First-principles data

Q: What does ωB97M-V/SMD//B3LYP-D4 give for aqueous-phase Si-N cleavage by HF + HCl in Si(NHSiH3)F2-NHSiH3 (SiN cluster model) (associative mechanism, 3 additional explicit waters, preformed etchant complex at 1 mol/L) (remark: this method missed its lab check; the change with temperature is unreliable; ωB97M-V's Si-N barriers are far below those from measured etch rates)?
A: The largest free energy barrier at 80 °C measured from the reactants or any preceding minimum is 55.9 kJ mol⁻¹ and the log₁₀(k_TST/s⁻¹) per bond (80 °C, [preassociated etchant] = 1 M) is 4.6.

Q: What does ωB97M-V/SMD//B3LYP-D4 give for the aqueous cleavage of the Sn-O bond of Sn(OH)3-OGa(OH)2(H2O) (a cluster model of an oxide of In, Ga, Zn or Sn, such as IGZO or ITO) by water (+3 explicit H2O, pure H2O, hydrolysis) (remark: this method missed its lab check; the change with temperature is unreliable; the metal has fewer neighbors than in many solids, so may react far more easily than its film; the metal may hold too few waters; ωB97M-V's barriers on metals are below measured ones; forms with a further bridge, which can be much lower, were left out)?
A: The largest free energy barrier at 80 °C measured from the reactants or any preceding minimum is 54.9 kJ mol⁻¹, the log10(k_Eyring/s⁻¹) per bond at 80 °C in pure water is 4.7, the largest free energy barrier at 160 °C measured from the reactants or any preceding minimum is 56.1 kJ mol⁻¹ and the log10(k_Eyring/s⁻¹) per bond at 160 °C in pure water is 6.2.

Q: What does ωB97M-V/SMD//B3LYP-D4 give for the attack of NH3 on Sn(CH3)(OH)2-OSn(OH)2CH3 (a cluster representing a tin-oxo resist) that breaks the Sn–O bond in water (extra explicit waters: 3, etchant: 1 M, path: new group binds to the metal first) (remark: this method missed its lab check; the change with temperature is unreliable; the metal has fewer neighbors than in many solids, so may react far more easily than its film; the metal may hold too few waters; ωB97M-V's barriers on metals are below measured ones; forms with a further bridge, which can be much lower, were left out)?
A: The largest free energy barrier at 80 °C measured from the reactants or any preceding minimum is 24.9 kJ mol⁻¹ and the base-10 logarithm of the per-bond Eyring rate in s⁻¹ at 80 °C and an etchant concentration of 1 mol L⁻¹ is 9.2.

Task: estimate the ωB97M-V/SMD//B3LYP-D4 result for the aqueous cleavage of the Hf-N bond of HfF3-NH2 (a cluster model of the oxidised surface of a nitride of Hf) by water (3 further explicit waters, in pure water, hydrolysis) (remark: this method missed its lab check; the change with temperature is unreliable; the metal has fewer neighbors than in many solids, so may react far more easily than its film; the metal may hold too few waters; ωB97M-V's barriers on metals are below measured ones).
Answer: largest free energy barrier at 80 °C measured from the reactants or any preceding minimum 42.9 kJ mol⁻¹, log10(k_Eyring/s⁻¹) per bond at 80 °C in pure water 6.5, largest free energy barrier at 160 °C measured from the reactants or any preceding minimum 44.1 kJ mol⁻¹ and log10(k_Eyring/s⁻¹) per bond at 160 °C in pure water 7.6

Q: What does ωB97M-V/SMD//B3LYP-D4 give for the aqueous cleavage of the Si-N bond of Si(OSiH3)2(NH2)-NHSiH3 (a cluster model of silicon oxynitride) by HF with H3PO4 (3 further explicit waters, etchant at 1 mol/L, its parts already together, associative path) (remark: this method missed its lab check; the change with temperature is unreliable; probably overstates the barrier, as another protonated group would leave first; ωB97M-V's Si-N barriers are far below those from measured etch rates)?
A: The largest free energy barrier at 80 °C measured from the reactants or any preceding minimum is 70.3 kJ mol⁻¹, the log₁₀(k_TST/s⁻¹) per bond (80 °C, [preassociated etchant] = 1 M) is 2.5, the largest free energy barrier at 160 °C measured from the reactants or any preceding minimum is 69.2 kJ mol⁻¹ and the log₁₀(k_TST/s⁻¹) per bond (160 °C, [preassociated etchant] = 1 M) is 4.6.